Simulation summary

* AlCoBi₂O₆ (R3, #146), element: O, temperature: 1200, vacancies: 2: PET-MAD corrected by r²SCAN+U, by classical dynamics log10 of the O tracer diffusion coefficient (or its upper bound) at 1200 K with 2% O vacancies, from MD with a DFT-corrected potential -7.00 cm²/s, log σ_ion (or upper bound) for O at T = 1200 K and 2% O-site vacancy concentration -1.35 log₁₀ of S/cm, O diffusion activation energy Ea (2% of O sites vacant, MD with a DFT-corrected MLIP) 0.64 eV
* TaCuPbS₄ (I-4, #82): r²SCAN+rVV10 average volume per atom 23.0 Å³/atom
* LaCsO₂ (P6₃/mmc, #194): r²SCAN+rVV10 self-trapping energy for holes 0.39 eV, hole polaron level above the VBM 1.16 eV
* Nb₄TaTe₃S (Cm, #8): r²SCAN+rVV10 average volume per atom 20.3 Å³/atom
* NiS₂ (Pbca, #61), without spin polarization: r²SCAN+rVV10 formation energy -0.36 eV atom⁻¹; vs experiment: NiS2 (Pa-3): formation enthalpy = -130 kJ/mol
* BaSi₂ (P6/mmm, #191): DFT-PBE magnetic moment per atom 0.00 μB per atom
* NbN (Fm-3m): DFT-r2SCAN magnetic moment per atom 0.00 μB per atom
* Si: silicon with 2 B and 1 N added, and 2 Si removed, in charge state −1, structure 167e0f: our DFT code (PBEsol) energy referenced to the starting point -2.15 eV
* Al₇Cu₁₆Ca₆ (Fm-3m, #225): DFT-r2SCAN mass density 5.09 g/cc, cohesive energy per atom 3.69 eV atom⁻¹, N(EF) 0.41 per eV per atom
* Ra2Pt2SiP (P21), (100) surface: DFT-r2SCAN surface energy γ 0.47 J m⁻²
* SnNi₂Tb₂ (Immm, #71): DFT-r2SCAN formation energy -0.60 eV atom⁻¹
* PtLi (P-6m2, #187): DFT-r2SCAN mass density 12.33 g/cc, E_compound − E_competing phases -74 meV per atom, cohesive energy per atom 4.26 eV atom⁻¹, N(EF) 0.28 per eV per atom
* Pd₇CaSb (P4/mmm, #123), H at an interstitial site: DFT-r2SCAN binding energy Eb of one inserted H atom 0.57 eV, V(host + one H atom) − V(host) 1.8 Å³, change in total magnetization of the cell upon insertion of one H atom 0.00 Bohr magnetons
* BiNpO (P4/nmm): DFT-r2SCAN formation energy -2.10 eV atom⁻¹
* Be₄LaNaN₄ (P4/mcc, #124): DFT-r2SCAN average volume per atom 11.2 Å³/atom
* GeO2, doped with 10^15.1 cm⁻³ Ga, grown at 950 °C with anion share 0.9 and 10^0 bar of hydrogen, annealed at 950 °C: our DFT code (r²SCAN) (remark: hydrogen from H2 or its compound with the anion, whichever gives it the lower chemical potential; an upper limit) base-10 logarithm of the compensating charge per cubic centimeter 12
* Au₂Ra (P6/mmm, #191): DFT-PBE formation energy -0.69 eV atom⁻¹
* MgNaH₃ (Fd-3m, #227): DFT-r2SCAN magnetic moment per atom 0.00 μB per atom
* CuLaI₄ (I4₁/a, #88): DFT-r2SCAN magnetic moment per atom 0.00 μB per atom
* CuGaSe₂ grown at 650 °C (anion share 1, Cu share 0.75) with Li at a doping level of 10^18.5 cm⁻³: VASP (PBEsol with hybrid band edges) log10 of the hole concentration in cm⁻³ 17.71, acceptor ionization energy 0.0408 eV, base-10 logarithm of the compensating charge per cubic centimeter 20.23, supersaturation Δμ -0.608 eV
* ClV⁺ in 3C-SiC with side Sn+Sn and back Sn at (+2, +2, −2)% strain: our DFT code (PBE, 216 sites) axial ZFS parameter 824.5 MHz, ¹³C Fermi contact term at C1 77.9 MHz, anisotropic hyperfine constant b of ¹³C at C1 21.2 MHz
* Au₂PdSc (P4/mmm, #123): DFT-PBEsol average volume per atom 16.8 Å³/atom
* U₂HgO₇ (C2/m, #12), gap: HSE06, wavelength: 589, thickness: 500: HSE06 (with PBE's spin-orbit coupling added) calculated Eg^dir − Eg (with SOC) 0.34 eV
* AlBe₃ScC₃ (R3m, #160): DFT-r2SCAN mass density 3.10 g/cc, E_compound − E_competing phases 48 meV per atom, cohesive energy per atom 5.63 eV atom⁻¹